{"compound": "HfZrCTe", "space_group": "No. 160", "method": "r2SCAN meta-GGA", "imaginary dielectric function ε2 (interband only) at 3 eV": 12, "imaginary dielectric function ε2 (interband only) at 5 eV": 11}
{"compound": "Ca₂Zn₄Al₃ intermetallic", "space_group": "No. 64", "method": "r2SCAN meta-GGA", "ρλ along the worst axis [×10⁻¹⁶ Ω m²]": 28.4}
{"compound": "radium manganese ruthenium oxide Ra₃Mn₂RuO₉", "space_group": "No. 160", "method": "r2SCAN+U", "formation energy relative to the convex hull [meV per atom]": 26, "density ρ [g/cm3]": 8.14, "formation enthalpy with spin-orbit coupling [eV/atom]": -2.322}
{"compound": "yttrium copper telluride YCuTe₂", "space_group": "No. 10", "method": "r2SCAN+rVV10", "Te 5p-band center vs. VBM (occupied states) [eV]": -3.06}
{"compound": "cesium tungsten fluoride CsWF₇", "space_group": "No. 205", "method": "r2SCAN meta-GGA", "volume per atom [A^3/atom]": 16.7}
{"compound": "cesium sodium rhodium chloride CsNaRhCl₆", "space_group": "No. 149", "method": "r2SCAN+rVV10", "ΔHf [eV/atom]": -1.38}
{"compound": "Rb2KNpCl6", "space_group": "P21/c", "method": "r2SCAN+U", "formation energy relative to the convex hull [meV per atom]": 21, "density ρ [g/cm3]": 3.20}
{"compound": "Ti₃SiN₄", "space_group": "No. 221", "method": "r2SCAN meta-GGA", "partial DOS of Ti 3d states at EF per eV and Ti atom": 0.86, "partial DOS of Si 3p states at EF per eV and Si atom": 0.090, "partial DOS of N 2p states at EF per eV and N atom": 0.095}
{"compound": "titanium zinc nitride Ti₂ZnN", "space_group": "No. 63", "method": "r2SCAN meta-GGA", "ΔHf [eV/atom]": -1.18}
{"compound": "Ru2CrAl", "space_group": "P4/mmm", "method": "r2SCAN meta-GGA", "imaginary dielectric function ε2 (interband only) at 3 eV": 21, "imaginary dielectric function ε2 (interband only) at 5 eV": 9.5}
{"compound": "V₄CNS₂", "space_group": "No. 164", "method": "r2SCAN meta-GGA", "average partial charge on vanadium by Bader partitioning [e]": 1.45, "average partial charge on carbon by Bader partitioning [e]": -1.76, "average partial charge on nitrogen by Bader partitioning [e]": -1.73, "average partial charge on sulfur by Bader partitioning [e]": -1.15}
{"compound": "CrFe₂Pt intermetallic", "space_group": "No. 139", "method": "r2SCAN meta-GGA", "volume per atom [A^3/atom]": 13.3}